Simulation summary

With LAK on r2SCAN geometries, we obtain for an O atom (bonded to 1 In, 1 Ga and 1 Zn; 2.99 Å from the defect) at interstitial H (charge -1; as H on metal; nearest metals Zn at 1.7 Å, Zn at 1.7 Å, Ga at 3.3 Å, Zn at 3.5 Å and In at 3.7 Å) in low-density a-InGaZnO4 (ρ = 5.53 g/cm³) (remark: such values missed their lab check; a learned potential made the glass; usually not the lowest form at this charge) a C_Q(¹⁷O) of 3.68 MHz. With HSE06+rVV10 on r2SCAN+rVV10 geometries, we obtain for an isolated Hf atom on suspended single-layer h-BN with a V_B defect whose 3 nearest-neighbour atoms are replaced by O (remark: not checked against measurements) a permeation barrier across the sheet, referenced to the landing site of 2.19 eV. Calculations on the recoil ejection of F from the surface of initially bare α-quartz SiO2(0001), closed by siloxane bridges, then modified (added HF: 0.7 per nm²) (PKA: outermost F with 1 F–Si bond to the surface, E_PKA = 8.162 eV, direction: outward normal, cell: 1.44 nm², temperature: 0 K, one trajectory) with r2SCAN molecular dynamics yield a restoring force on F at 6.22 fs of 5.26 eV/Å, a restoring force on F at 13.91 fs of 4.00 eV/Å, a restoring force on F at 22.9 fs of 2.29 eV/Å, a restoring force on F at 34.9 fs of 1.12 eV/Å and a restoring force on F at 51.4 fs of 0.60 eV/Å. Calculations on Al in place of one Si atom 3.3 Å below the Ni/Si-terminated NiSi(010) surface (axes b < a < c) with rev-vdW-DF2 (remark: this method missed its lab check on pure metals; run without spin, though it may be magnetic) yield an energy to replace one silicon atom with aluminum using the elemental solids as reservoirs of -0.11 eV and a seg. energy (ref. like site at depth 5.0 Å, negative favors this site) of -0.07 eV. With harmonic transition-state theory on optB88-vdW//rev-vdW-DF2, we obtain for the reaction CH3OH* + F* → CH3O* + HF* on Mo(111) (remark: the same calculation in rev-vdW-DF2 missed its lab check on barriers) a 300 °C reverse rate constant per site at unit coverages, log10(k/s⁻¹) of 12.3. Calculations on the complex formed by H at an interstitial site and the Ge vacancy in argutite (GeO2) (charge -2, spin 1/2, about Cs symmetry, nucleus: Ge with 6 O at 1.76 to 1.97 Å, 1.91 Å from the atom with the most spin) with HSE06 yield an e²qQ/h of ⁷³Ge of 30.8 MHz, a η of 0.23, a net spin within the atom's Voronoi cell of -0.008 electrons, a s-orbital spin population in the atom's PAW sphere of -0.004 electrons, a p-orbital spin population in the atom's PAW sphere of -0.009 electrons and an atomic d spin population ρ_d (PAW sphere) of -0.001 electrons. With r2SCAN+rVV10//rev-vdW-DF2, we obtain for Si(CH3)2 adsorbed on Ni(111) (remark: the same calculation in rev-vdW-DF2 missed its lab check) a ΔE_f (vs. CH4(g), SiH4(g), H2(g)) of -0.72 eV. Calculations on w-AlN:Sc with Sc at 29.2% of cation sites (zero pressure, one Al34Sc14N48 SQS) with r2SCAN+rVV10 yield a mean Bader charge on Al atoms of 2.50 e, a mean Bader charge on Sc atoms of 1.88 e and a mean Bader charge on N atoms of -2.32 e. Calculations on the first transition state in the aqueous cleavage of the Si-H bond of Si(OH)F2-H by HF2⁻ (3 further explicit waters, etchant at 1 mol/L, associative path; at this point: Si-F forms) with B3LYP-D4/C-PCM yield an internuclear distance of the scissile Si–H bond to the leaving group of 1.458 angstrom, an imaginary frequency (absolute value) of 56 cm^-1, an incipient Si–F bond length of 2.405 angstrom and an angle between the forming bond and the leaving-group bond of 74 degrees. Calculations on loss of one H atom from adsorbed CH3CH2CH to the surface, forming CH3CH2C* and H*, on Al-terminated CuAl2(001) (θ phase) with rev-vdW-DF2 (remark: the surface itself rearranges) yield a breaking C-H bond distance at the TS of 1.60 angstrom, a magnitude of the imaginary vibrational wavenumber at the saddle point, slab kept rigid of 1176 cm^-1, a q_ads(TS), net Bader charge of -2.08 e and a zero-point energy correction to the forward activation energy of -0.19 eV. Calculations on w-ZnO:Sr with Sr at 25% of cation sites (zero pressure, one Zn36Sr12O48 SQS) with HSE06 (remark: not checked against measurements) yield a static k value perpendicular to the c-axis at fixed strain of 8.94 and a static dielectric tensor component ε_33 at fixed strain of 10.62. With r2SCAN+rVV10, we obtain for the band of the bend of NH bonded to Al and Hf (the higher in wavenumber of 2 such; one mode per cell) at the reacting site after the step N-H* + HfCl4 → N-HfCl3* + HCl on saturated AlN(10-10) with one Al–NH2 bond per topmost Al and one N–H bond per topmost N (slab model with a cell area of 0.9 nm²) (remark: noisy force constants; the product may have lower forms) a portion of the band attributable to the stated motion of 74 %. Calculations on Ru(tmm)(CO)3 adsorbed on Ru/Si-terminated CsCl-type RuSi(110) (tmm: trimethylenemethane) with rev-vdW-DF2 (remark: this method missed its lab check) yield a ΔE_ads (negative for stable adsorption) of -0.48 eV and a ΔE_f [Ru(s), CH4(g), H2O(g), H2(g) reference] of 9.80 eV. Calculations on randomly located silicon vacancy defects (V_Si) in orthorhombic YSi (Cmcm) (c = 6.2/100 per lattice site, or 12% relative to Si sites only) with PBEsol yield a minimum Si–Si nearest-neighbor distance of 2.42 angstrom, a minimum interatomic distance r_min for Si-Y pairs of 2.83 angstrom and a minimum Y–Y nearest-neighbor distance of 3.43 angstrom. With r2SCAN, we obtain for the metal with the most spin at an O vacancy holding one H (charge 0; with one electron trapped on metals) in amorphous In-Zn oxide (In:Zn = 2:1) (remark: not checked against measurements; a learned potential made the glass; this method's Ga and In couplings were 30 to 70% too small in two measured radicals; the isotropic part lacks core polarization; such forms are almost never the stable ones; most sites may ionize in a larger cell; some sites aren't minima in HSE06) an isotropic ¹¹⁵In hyperfine coupling (mean over 4 sites where that is In) of 3070 MHz, a minimum ¹¹⁵In a_iso across the 4 sites where that metal is indium of 2027 MHz, an isotropic ¹¹⁵In HFCC (maximum over 4 sites with In as that atom) of 4454 MHz and a scatter (1σ) of the isotropic ¹¹⁵In hyperfine coupling (over 4 sites where that is In) of 1079 MHz. Calculations on a C vacancy near the interface of SiO2 on 4H-SiC(11-20) (on the 4H-SiC side, 3.8 Å from interface 2, site with 4 Si nearest neighbors) with HSE06 (remark: one site in one model) yield a net spin moment, q = +1 of 1 μ_B, a shortest Si-Si distance across the vacancy in charge state +1 of 3.02 angstrom and a largest Hirshfeld-projected spin on any one atom, an Si atom, charge state +1 of 0.20 μ_B.